First-principles data

Q: What does HSE06 give for the (110) Cs2GeCl6 surface (Fm-3m, #225) (terminated by 2 Cl, with Cs2GeCl2 beneath, from the bulk band edges)?
A: The E_vac − E_VBM is 8.00 eV.